Ag2SO2 (space group Fdd2) | PBEsol (remark: doubtful: the cell and its end members may not have kept one structure) | ΔE_mix vs. Fdd2 Ag2O3 and Fdd2 Ag2S3: 50.53 meV/atom
BaFeO3 (space group Pm-3m, no. 221), (001)-plane biaxial strain: -2.25%, cell clamped out of plane | PBEsol+SOC | calculated bandgap energy: 0.00 eV
Na2HgO2 (space group I4/mmm), -0.5% uniaxial strain along [100] | GLLB-SC | calculated minimum vertical band gap: 4.094 eV
Ca2SnGeSe4 (space group P2/m, no. 10) | LDA | average volume per atom: 24.4 Å3/atom
RbBrF6 (space group R-3m, no. 166), +3% (10-10) biaxial strain | TPSSh | calculated minimum vertical band gap: 5.027 eV
Ga2FeAsS3 (space group Cm) | HSE06 (remark: not the ground state) | magnetic moment: 0.71 μB/atom
LiCdSeCl (space group R3m, no. 160) | HSE06 | electron effective mass: 0.22 m0
Co3N (space group P-6m2, no. 187) | LDA | N(E) within ~0.2 eV of E_F: 0.899 states/eV per atom | avg. Fermi velocity v_F: 2.202 10⁵ m/s | spin polarisation in the vicinity of the Fermi level: -44.10 % | maximum spin magnetic moment on a single atom: 1.784 μB
NiSn4 (space group I4/mmm, no. 139), +2.4% (001) biaxial strain | r2SCAN | lattice parameter a: 4.491 Å | c-axis lattice parameter: 12.17 Å | crystal density: 7.217 g/cm3 | mean NN distance: 2.729 Å | shortest Sn–X distance (X in the first shell): 2.729 Å | first-shell Sn bond distance (max.): 3.175 Å
CdZn2In2O6 (space group R3m, no. 160), -1.5% (11-20) biaxial strain | r2SCAN | average volume per atom: 13.3 Å3/atom
KNa2As (space group Fm-3m), on the lattice of KNa2Sb | LDA (remark: doubtful: the gap is so narrow that the bands may be crossed or inverted) | calculated minimum vertical band gap: 0.133 eV
BaMgH2O2At2 (space group Cm, no. 8) | HSE06 | minimum optical phonon frequency ω_min at the Γ point (imaginary modes negative): 31.23 1/cm
AlW2C2 (space group Immm) | r2SCAN | minimum optical phonon frequency ω_min at the Γ point (imaginary modes negative): 113.1 1/cm
MgCdGe2P4 (space group I-4, no. 82) | r²SCAN+rVV10 | average volume per atom: 22.0 Å3/atom
PbCd3Se2Te2 (space group Cm, no. 8) | PBEsol | electron effective mass: 0.21 m0
CaMg2Cd2 (space group I4/mmm, no. 139), at the lattice parameters of CaMg2Zn2 | r2SCAN | mean NN distance: 2.805 Å | average distance from the Cd site to its first coordination shell: 2.612 Å